Simulation summary

When clinoenstatite-type magnesium metagermanate is calculated with LDA (remark: doubtful: it includes the strain energy of another functional's geometry), the ΔH_f is -2.5 eV/atom. As measured, MgGeO3 (phase not stated) has a formation enthalpy of -1208.3 kJ/mol (298 K).
When Li2IrReO6 (R-3) is calculated with PBEsol (remark: doubtful: it includes the strain energy of another functional's geometry), the ΔH_f is -1.6 eV/atom.
When Bi2Sb2SeTe5 (Pm) is calculated with r2SCAN+D3(BJ), the ΔH_f is -0.2 eV/atom.
When MnFe2Co (Imm2) is calculated with PET-OMat-S (machine-learned potential), the ΔH_f is 0.0 eV/atom.
We ran r2SCAN on Na4ZrSnSe6 (P1) (remark: doubtful: it includes the strain energy of another functional's geometry) and found that its ΔH_f is -1.2 eV/atom.
When cubic yttrium(III) oxide (Ia-3) is calculated with PBEsol (remark: doubtful: it includes the strain energy of another functional's geometry), the ΔH_f is -3.8 eV/atom. In experiments on it, the formation enthalpy is -1905.4 kJ/mol (α, 298 K).
When In3NPAs (P3m1) is calculated with r2SCAN, the ΔH_f is -0.1 eV/atom.
When LaIrGe3 (I4mm) is calculated with PBE+rVV10L (remark: doubtful: it includes the strain energy of another functional's geometry), the ΔH_f is -0.8 eV/atom.